Calculated properties

GW (G₀W₀@r²SCAN) predicts that VBO4 (space group I-4) has a computed bandgap of 5.1 eV.